First-principles data

- clean (-111) surface of monoclinic ZrO₂, ordered monolayer of the carboxylic acid C7HF5O2 (R-COOH → RCOO* + H*, R = pentafluorophenyl, H* on a surface anion), coverage 2.25 molecules nm⁻², 1 per surface cell: rev-vdW-DF2 mean number of bonds to the surface 2 per molecule, mean bond length from the molecule's O to the surface's Zr 2.23 Å